scheelite-type SrMoO4 (space group I41/a), Pd substitutional on Mo, 1 in 4
functional: DFT-HSE06
a: 5.410 Å
cell parameter along the c axis: 12.12 Å
⟨d_NN⟩ (dopant site, 4-fold coordination): 1.794 Å
per-atom volume change ΔV/V_0: 0.183 %

tetragonal BeZn3Te4 (space group P-4m2), Sb substitutional on Te (next to 2 Be and 2 Zn), 1 in 16
functional: DFT-r2SCAN
a: 4.213 Å
cell parameter along the c axis: 12.15 Å
⟨d_NN⟩ (dopant site, 4-fold coordination): 2.531 Å
per-atom volume change ΔV/V_0: -0.282 %

cubic Pd7In (space group Fm-3m), Hg substitutional on In, 1 in 4
functional: DFT-r2SCAN
a: 7.905 Å
⟨d_NN⟩ (dopant site, 12-fold coordination): 2.812 Å
per-atom volume change ΔV/V_0: 0.141 %

monoclinic RuNi4Si10 (space group C2/m), Pt substitutional on Ni (site 2 of 2), 1 in 12
functional: DFT-r2SCAN
a: 6.649 Å
cell length b: 3.844 Å
cell parameter along the c axis: 16.05 Å
⟨d_NN⟩ (dopant site, 8-fold coordination): 2.474 Å
per-atom volume change ΔV/V_0: 1.559 %

GaAlN2 (space group R3m), C substituting for N (next to 1 Al and 3 Ga), 1 in 16
functional: DFT-r2SCAN
a: 3.136 Å
cell parameter along the c axis: 30.97 Å
⟨d_NN⟩ (dopant site, 4-fold coordination): 1.951 Å
per-atom volume change ΔV/V_0: 0.815 %

NiCdF6 (space group R-3)
functional: DFT-r2SCAN
a: 4.944 Å
cell parameter along the c axis: 13.83 Å

monoclinic Sr5Ga9 (space group C2/m)
functional: DFT-r2SCAN
a: 10.01 Å
cell length b: 5.781 Å
cell parameter along the c axis: 12.01 Å

rhombohedral ordered In0.25Al0.75P0.75Sb0.25 (space group R3m)
functional: DFT-HSE06
a: 4.063 Å
cell parameter along the c axis: 39.97 Å
D_calc: 3.579 g cm⁻³
mean nearest-neighbour distance: 2.431 Å
smallest interatomic separation: 2.359 Å

Nb2W4C3N3 (space group P3m1), Ta substituting for Nb (next to 6 C), 25% Ta
functional: DFT-r2SCAN
a: 2.929 Å
cell parameter along the c axis: 17.18 Å
⟨d_NN⟩ (dopant site, 6-fold coordination): 2.288 Å
per-atom volume change ΔV/V_0: -0.054 %

orthorhombic ordered Na1.5Li0.5CaNI (space group Fmmm), K substitutional on Ca, 1 in 6
functional: DFT-PBEsol
a: 8.987 Å
cell length b: 9.564 Å
cell parameter along the c axis: 9.895 Å
⟨d_NN⟩ (dopant site, 2-fold coordination): 2.602 Å
per-atom volume change ΔV/V_0: 1.274 %

rhombohedral Al6C3N2 (space group R-3m), Nb substitutional on Al (next to 1 N), 1 in 24
functional: DFT-r2SCAN
a: 3.270 Å
cell parameter along the c axis: 40.32 Å
average distance from the impurity site to its closest neighbour: 1.925 Å
per-atom volume change ΔV/V_0: 1.005 %

orthorhombic Ta8NiB6 (space group Amm2), middle pair
functional: DFT-r2SCAN
a: 9.844 Å
cell length b: 8.360 Å
cell parameter along the c axis: 9.022 Å
shortest Ni–Ni distance: 3.389 Å

monoclinic In2AlP3 (space group Pm)
functional: DFT-r2SCAN
a: 7.053 Å
cell length b: 4.069 Å
cell parameter along the c axis: 9.977 Å

δ-LiAlO2, Zn substitutional on Al, 1 in 10
functional: DFT-HSE06
a: 3.895 Å
cell parameter along the c axis: 8.318 Å
⟨d_NN⟩ (dopant site, 6-fold coordination): 2.019 Å
per-atom volume change ΔV/V_0: 1.754 %

trigonal ZrPt3Se5Te3 (space group P3m1), I substitutional on Se (site 5 of 5), 1 in 15
functional: r2SCAN+rVV10
a: 3.865 Å
cell parameter along the c axis: 22.63 Å
⟨d_NN⟩ (dopant site, 3-fold coordination): 3.049 Å
per-atom volume change ΔV/V_0: 1.911 %

rhombohedral Y8SiSe3S4 (space group R-3m), Te substitutional on Se, 1 in 6
functional: DFT-r2SCAN
a: 8.059 Å
cell parameter along the c axis: 19.70 Å
⟨d_NN⟩ (dopant site, 6-fold coordination): 3.026 Å
per-atom volume change ΔV/V_0: 1.467 %